Computed values

Formula; Case; Method; Product-state length of the new Si-Cl bond [Å]; Product-state length of the new Ge-H bond [Å]
(2×1)-reconstructed Si(100) carrying one H on every dimer atom; "etch step (*Ge)2(*SiH)SiH + HCl(g) → (*Ge)(*SiH)SiHCl + *GeH (HCl breaking the Si-Ge back bond; Ge in place of two of the site's Si neighbours), 1.18 nm² cell"; r2SCAN+rVV10; 2.08; 1.53